Simulation summary

cubic cobalt monosilicide in P2$_1$3, #198, nitrogen atoms inserted at random interstitial positions, concentration of 3.1 per 100 lattice sites, magnetic moments initialized parallel
functional: PBEsol
volumetric mass density: 6.71 g/cm³
volumetric strain with respect to the ideal crystal with an equal number of sites (error bar of at least 0.5 percentage points): 3.1 %

cubic tungsten in Im$\bar{3}$m, #229, Sn randomly substituted for W, c = 3.0/100 per lattice site
functional: PBEsol
volumetric mass density: 19.3 g/cm³
volumetric strain with respect to the ideal crystal with an equal number of sites (error bar of at least 0.5 percentage points): 0.7 %

solid Al2(C9H14N2)2(Me)2 (C9H14N2 has SMILES CC(C)(C)[N-]Cc1ccc[n-]1), molecular crystal, space group P21/c, Z = 4 in the primitive cell
functional: rev-vdW-DF2
dens.: 1.210 g/cm³
unit-cell length along the unique axis: 13.899 Å

cubic nickel monoaluminide in Pm$\bar{3}$m, #221, S randomly substituted for Al, c = 6.1/100 per lattice site, or 12% relative to Al sites only
functional: PBEsol
remark: many defects may have changed form on relaxing; not fully relaxed
volumetric mass density: 6.03 g/cm³
volumetric strain with respect to the ideal crystal with an equal number of sites (error bar of at least 0.5 percentage points): 1.7 %

Mo in Im-3m, randomly placed Mn atoms on Mo sites, 12.0 per 100 lattice sites, begun with parallel moments
functional: PBEsol
remark: from only two cells
volumetric mass density: 10.2 g/cm³
volumetric strain with respect to the ideal crystal with an equal number of sites (error bar of at least 0.5 percentage points): -2.9 %

solid Bi(C3H5O)3 (C3H5O has SMILES C=CC[O-]), molecules joined by long bonds, space group P-1, 8 formula units per primitive cell, an ordered model of a disordered crystal
functional: rev-vdW-DF2
dens.: 2.238 g/cm³

solid Fe(C7H8BO2)(C5H5) (C7H8BO2 has SMILES c1cc[c-](B2OCCO2)c1), molecular P212121 phase with a 4-formula-unit primitive cell
functional: rev-vdW-DF2
dens.: 1.638 g/cm³
smallest of the lattice parameters a, b and c: 5.772 Å
lattice constant along the cell axis of intermediate length: 9.795 Å
largest unit cell dimension: 18.358 Å
lowest optical phonon frequency at Γ: 30 cm^-1

ZrO$_2$:Zn (3.12 cat%) in the monoclinic P21/c phase with compensating V_O on 1.56% of sites, ε$_{xx}$ = ε$_{yy}$ = +2% referred to the polar phase's (001) plane, this phase's own lowest-energy orientation, one SQS realization, Zr$_{31}$ZnO$_{63}$
functional: r2SCAN+rVV10
crystallographic density: 5.753 g/cm³
effective polar vibrational mode frequency: 347 cm^-1

cubic scandium trialuminide in Pm$\bar{3}$m, #221, S randomly substituted for Al, c = 2.9/100 per lattice site, or 4% relative to Al sites only
functional: PBEsol
volumetric mass density: 3.10 g/cm³
volumetric strain with respect to the ideal crystal with an equal number of sites (error bar of at least 0.5 percentage points): 0.0 %

RuAl in Pm-3m, randomly placed Pd atoms on Ru sites, 2.8 per 100 lattice sites, or 6% of the Ru sites
functional: PBEsol
volumetric mass density: 8.05 g/cm³
volumetric strain with respect to the ideal crystal with an equal number of sites (error bar of at least 0.5 percentage points): 0.3 %

Ba-W co-doped m-ZrO$_2$ (P21/c), 3.12 cat% Ba and 3.12 cat% W, fully relaxed Zr$_{30}$BaWO$_{64}$ supercell, one special quasi-random structure
functional: r2SCAN+rVV10
crystallographic density: 6.012 g/cm³
effective polar vibrational mode frequency: 333 cm^-1

polar orthorhombic (Pca21) ZrO$_2$ with Nd on 6.25% of the cation sites and compensating vacancies on 1.56% of the O sites, (001) film, ε$_{xx}$ = ε$_{yy}$ = -2%, single SQS cell (Zr$_{30}$Nd$_2$O$_{63}$)
functional: r2SCAN+rVV10
crystallographic density: 6.237 g/cm³
effective polar vibrational mode frequency: 305 cm^-1

polar orthorhombic (Pca21) HfO2 with Li on 6.25% of the cation sites and compensating vacancies on 4.69% of the O sites, stress-free, one quasi-random Hf30Li2O61 cell
functional: r2SCAN+rVV10
crystallographic density: 9.942 g/cm³
effective polar vibrational mode frequency: 278 cm^-1

Ni3Al in Pm-3m, randomly placed Ni vacancies, 2.9 per 100 lattice sites, or 4% of the Ni sites, begun with parallel moments
functional: PBEsol
volumetric mass density: 7.56 g/cm³
volumetric strain with respect to the ideal crystal with an equal number of sites (error bar of at least 0.5 percentage points): -0.7 %

tetragonal molybdenum disilicide in I4/mmm, #139, disorder due to antisite defects, chemical long-range order 0.76 (1 ordered, 0 random), spin-polarized from a ferromagnetic start
functional: PBEsol
remark: relaxed without spin
volumetric mass density: 6.14 g/cm³
volumetric strain with respect to the ideal crystal with an equal number of sites (error bar of at least 0.5 percentage points): 3.4 %

Y/Mo co-substituted Pca2₁ ZrO$_2$ (Y on 6.25% of cation sites, Mo on 3.12% of cation sites), fully relaxed Zr$_{29}$Y$_2$MoO$_{64}$ supercell, one special quasi-random structure
functional: r2SCAN+rVV10
crystallographic density: 5.992 g/cm³
effective polar vibrational mode frequency: 295 cm^-1

Mg:HfO$_2$, monoclinic P21/c, with Mg on 3.12% of cation sites, compensating V_O on 1.56% and uncompensated V_O on 1.56% of O sites, fully relaxed Hf$_{31}$MgO$_{62}$ supercell, one special quasi-random structure
functional: r2SCAN+rVV10
crystallographic density: 9.955 g/cm³
effective polar vibrational mode frequency: 348 cm^-1

P42/nmc-phase HfO$_2$ containing La on 12.5% of cation sites and compensating vacancies on 3.12% of O sites, with the dopants filling one adjacent cation plane after another normal to the polar phase's a axis, no external stress, supercell composition Hf$_{28}$La$_4$O$_{62}$
functional: r2SCAN+rVV10
remark: the tetragonal cell is distorted, and is tetragonal only on average
crystallographic density: 9.926 g/cm³
effective polar vibrational mode frequency: 219 cm^-1

solid Ga2(C5H12N3)2(NMe2)4 (C5H12N3 has SMILES CN(C)C(=[N-])N(C)C), disordered molecular solid treated as ordered, P$\bar{1}$ symmetry, primitive cell of 2 formula units, packing assumed from the corresponding aluminum compound
functional: rev-vdW-DF2
dens.: 1.360 g/cm³

tetragonal titanium trialuminide in I4/mmm, #139, disorder due to antisite defects, D0₂₂, LRO parameter 0.50 on a scale from 0 (random) to 1 (ordered), ferromagnetic initial moments
functional: PBEsol
remark: a cell changed shape, which a film might not allow; relaxed without spin
volumetric mass density: 3.36 g/cm³
volumetric strain with respect to the ideal crystal with an equal number of sites (error bar of at least 0.5 percentage points): 2.2 %

hexagonal ruthenium in P6$_3$/mmc, #194, Mo randomly substituted for Ru, c = 12.0/100 per lattice site
functional: PBEsol
volumetric mass density: 12.4 g/cm³
volumetric strain with respect to the ideal crystal with an equal number of sites (error bar of at least 0.5 percentage points): 1.7 %

solid Ca(C13H22N)2 (C13H22N has SMILES Cc1c(C)c(CCN(C)C)[c-](C)c1C), molecular crystal, space group R-3c, 6 formula units per primitive cell, hypothetical packing copied from the Ba analogue
functional: rev-vdW-DF2
dens.: 1.157 g/cm³
lattice constant a: 17.119 Å
lattice constant c: 43.246 Å

solid Al(C9H15N2)2(Me) (C9H15N2 has SMILES CC(C)(C)NCc1ccc[n-]1), molecular crystal, space group P21/c, Z = 8 in the primitive cell
functional: rev-vdW-DF2
dens.: 1.145 g/cm³
unit-cell length along the unique axis: 14.762 Å

polar orthorhombic (Pca21) Hf$_{0.5}$Zr$_{0.5}$O$_2$ with Sr on 6.25% of the cation sites and compensating vacancies on 3.12% of the O sites, (001) film, ε$_{xx}$ = ε$_{yy}$ = +2%, single SQS cell (Hf$_{15}$Zr$_{15}$Sr$_2$O$_{62}$)
functional: r2SCAN+rVV10
crystallographic density: 7.734 g/cm³
effective polar vibrational mode frequency: 275 cm^-1